Computed values

We ran r2SCAN+rVV10 on 1T-HfSe2 (P-3m1) (-0.5% uniaxial strain along [11-20]) and found that its V/N is 25.1 Å3/atom. When CoPtPdNi (Pmmm) is calculated with EAM (force field), the V/N is 12.9 Å3/atom. We ran PET-OMAD-S+D3(BJ) (machine-learned potential) on Ga₃AlO₆ (Cm) (at 10 GPa) and found that its V/N is 9.5 Å3/atom. When W₃SnS₆Se₂ (Pm) is calculated with optB88-vdW, the V/N is 20.6 Å3/atom. When SrPbTi2O6 (I-42m) (at 16 GPa) is calculated with MACE-MPA-0 (machine-learned potential), the V/N is 11.5 Å3/atom. We ran CHGNet 0.3.0 (machine-learned potential) on BiAlO₃ (P4mm) and found that its V/N is 12.4 Å3/atom. We ran DFT-PBE on KNa₂PS₄ (I-42m) and found that its V/N is 25.8 Å3/atom. When NbNH (Pmn2₁) is calculated with SevenNet-0 (machine-learned potential), the V/N is 9.6 Å3/atom.